Computed values

| Formula | Symmetry | Method | Result |
|---|---|---|---|
| delta-ZnAu2(CN)4 | C2/c | DFT-r2SCAN | calculated minimum vertical gap between the valence and conduction bands 3.07 eV; calculated fundamental gap including spin–orbit effects 2.88 eV |
| CsCd$_2$MnBr$_8$ | P$\bar{1}$ | r2SCAN+U+rVV10 | calculated minimum vertical gap between the valence and conduction bands 0.36 eV |
| TlCuCl2F | I4/mcm | DFT-HSE06 | calculated minimum vertical gap between the valence and conduction bands 2.21 eV; calculated fundamental gap including spin–orbit effects 2.17 eV |
| Rb$_5$SiO$_4$(OH) | C2/m | DFT-HSE06 | calculated minimum vertical gap between the valence and conduction bands 4.35 eV; calculated fundamental gap including spin–orbit effects 4.29 eV |
| CsFeOsO6 | P312 | DFT-HSE06 | calculated minimum vertical gap between the valence and conduction bands 1.75 eV; calculated fundamental gap including spin–orbit effects 1.65 eV |
| RbNaCu$_2$F$_8$ | I$\bar{4}$ | DFT-HSE06 | calculated minimum vertical gap between the valence and conduction bands 3.73 eV; calculated fundamental gap including spin–orbit effects 3.55 eV |
| Cs$_4$HF$_3$ | Pm$\bar{3}$m | DFT-HSE06 | calculated minimum vertical gap between the valence and conduction bands 3.92 eV; calculated fundamental gap including spin–orbit effects 3.84 eV |
| Y2Zr2O7 | C2/m | DFT-HSE06 | calculated minimum vertical gap between the valence and conduction bands 6.03 eV; calculated fundamental gap including spin–orbit effects 5.98 eV |
| YMg$_2$Ti$_3$S$_8$ | R$\bar{3}$m | DFT-r2SCAN | calculated minimum vertical gap between the valence and conduction bands 0.45 eV |
| Sr$_2$OTe | Cmcm | DFT-HSE06 | calculated minimum vertical gap between the valence and conduction bands 2.40 eV; calculated fundamental gap including spin–orbit effects 2.31 eV; calculated spin-orbit-corrected direct band-gap energy 2.31 eV |
| InGaHfCl6 | P312 | r2SCAN+rVV10 | calculated minimum vertical gap between the valence and conduction bands 3.10 eV; calculated fundamental gap including spin–orbit effects 2.86 eV |
| NaGaTeSe | Cc | DFT-HSE06 | calculated minimum vertical gap between the valence and conduction bands 2.59 eV; calculated fundamental gap including spin–orbit effects 2.46 eV; calculated spin-orbit-corrected direct band-gap energy 2.46 eV |